First-principles data

[r2SCAN+rVV10//rev-vdW-DF2] CH₂C(C)O adsorbed on the Rh(211) surface (remark: the same calculation in rev-vdW-DF2 missed its lab check; the slab's lower magnetic state isn't used): formation energy taking CH₄(g), H₂O(g) and H₂(g) as reference states = 3.00 eV
[r²SCAN] O vacancy near the interface of a HfO₂ and SiO₂ bilayer on Si(110), HfO₂ outermost, 4.8 Å into the amorphous HfO2 from interface 2, the first interface of SiO2 with HfO2, at a site bonded to 3 Hf, Fermi level at the VBM of Si, against O2 molecules (remark: one site in one model; not converged with the cell's size; a lower structure may be missing; not checked against measurements): formation energy of the +2 charge state = 4.87 eV
[RPBE//rev-vdW-DF2] cyclo-CCCHCHCHCH adsorbed on Ru(0001) (remark: the same calculation in rev-vdW-DF2 missed its lab check): E_form using CH₄ gas and H₂ gas as references = 7.55 eV
[optB88-vdW//rev-vdW-DF2] C2 on Co/Si-terminated CoSi(100) in the presence of preadsorbed silicon (15.4 × 10¹⁴ atoms/cm²), 1.17 nm² cell (remark: the same calculation in rev-vdW-DF2 missed its lab check on clean surfaces; the surface itself rearranges): E_form using CH₄ gas and H₂ gas as references = 3.61 eV, ΔΔE_ads vs. clean surface (positive = weaker binding) = -0.39 eV
[r2SCAN+rVV10//rev-vdW-DF2] cyclo-CH₂CH₂CH₂CH₂CH adsorbed on Mo(321) (remark: the same calculation in rev-vdW-DF2 missed its lab check): E_form using CH₄ gas and H₂ gas as references = 2.85 eV
[HSE] interstitial-type H defect near the boundary of non-crystalline HfO₂ on non-crystalline SiO₂, 4.0 Å into the amorphous HfO2 from interface 2, bonded to 1 O at charge +1, bonded to 3 Hf at charge -1, Fermi level at the VBM of amorphous HfO2, against H2 molecules (remark: one site in one model; its depth differs with its charge; not checked against measurements): formation energy of the -1 charge state = 4.71 eV
[rev-vdW-DF2] CH₂CH₂CHCHCH ring adsorbed on the silicon-terminated (210) face of TiSi (axes ordered b < c < a) (remark: this method missed its lab check): E_form using CH₄ gas and H₂ gas as references = 4.63 eV
[r2SCAN+rVV10//rev-vdW-DF2] SiH3SiH2SiH2 adsorbed on Si-terminated CoSi2(111) precovered with 6.3 CH2CHCH2 per nm², 1.12 nm² cell (remark: the same calculation in rev-vdW-DF2 missed its lab check on clean surfaces; the surface itself rearranges; the layer rearranges into a higher form than its reference, and a lower one may exist; an adsorbed state may be short-lived; the search may have missed a lower arrangement of the layer): E_form using SiH₄ gas and H₂ gas as references = 0.94 eV
[r2SCAN+rVV10//rev-vdW-DF2] Hf(NH₃)I₃ adsorbate on the Hf/N-terminated HfN(100) facet (remark: the same calculation in rev-vdW-DF2 missed its lab check; the program warned about an electronic state): energy of formation from Hf(s), HI(g), NH₃(g) and H₂(g) = -8.67 eV
[RPBE//rev-vdW-DF2] atomic H adsorbed on Al-terminated θ-CuAl2(001) precovered with 21.9 Cu per nm², 1.46 nm² cell (remark: the same calculation in rev-vdW-DF2 missed its lab check on clean surfaces; the surface itself rearranges; the layer rearranges into a lower form than its reference; an adsorbed state may be short-lived; the layer is metastable): formation energy with H₂(g) as the reference state = 0.83 eV, ΔΔE_ads vs. clean surface (positive = weaker binding) = 0.86 eV
[HISS] nitrogen incorporated in place of oxygen in an amorphous oxide of In, Ga and Zn in the atomic ratio 1:1:4, at an O site originally bonded to Zn at 1.91 Å, Zn at 1.95 Å, Zn at 1.96 Å, In at 2.18 Å, Fermi level at the conduction band minimum, against ½N2 and ½O2 (remark: a learned potential made the glass; not checked against measurements, and a related check on crystals missed; one site in one model): energy required to form the defect in charge state +1 = 6.83 eV, energy required to form the defect in charge state -1 = 4.22 eV
[RPBE//rev-vdW-DF2] Mo₂N(001) slab (β phase, Mo/N termination) with CH₃CC adsorbed (remark: the same calculation in rev-vdW-DF2 missed its lab check): E_form using CH₄ gas and H₂ gas as references = 3.46 eV
[DD-PBE0] O interstitial in amorphous In-Ga-Zn-O (In:Ga:Zn = 1:2:1), at a site where it rests at charge 0 as a peroxide ion, with O bonded to Ga at 1.87 Å, Zn at 2.22 Å, and O bonded to Zn at 1.96 Å, In at 2.15 Å, Fermi level at the conduction band minimum, against ½O2 (remark: a learned potential made the glass; not checked against measurements, and a related check on crystals missed; a single hole may be bound too weakly; one site in one model): energy required to form the defect in charge state -1 = 0.44 eV
[r2SCAN+rVV10//rev-vdW-DF2] CH3CCH2N(CH3)CH3 adsorbed on Ni/Si-terminated NiSi(111) (remark: the same calculation in rev-vdW-DF2 missed its lab check): formation energy taking CH₄(g), NH₃(g) and H₂(g) as reference states = 3.26 eV
[r²SCAN] nitrogen incorporated in place of oxygen in an amorphous oxide of In, Ga and Zn in the atomic ratio 2:1:1, at an O site originally bonded to In at 2.10 Å, In at 2.17 Å, In at 2.19 Å, In at 2.38 Å, Fermi level at the conduction band minimum, against ½N2 and ½O2 (remark: a learned potential made the glass; not checked against measurements, and a related check on crystals missed; one site in one model): energy required to form the defect in charge state -1 = 3.81 eV
[HISS] fluorine substituting for oxygen in amorphous gallium zinc oxide with Ga:Zn = 1:5, at an O site originally bonded to Ga at 1.81 Å, Zn at 1.86 Å, Zn at 1.92 Å, Fermi level at the conduction band minimum, against ½F2 and ½O2 (remark: a learned potential made the glass; not checked against measurements; one site in one model; the ion has left its site, so it's more like an interstitial near a neutral vacancy): energy required to form the defect in charge state -1 = -0.14 eV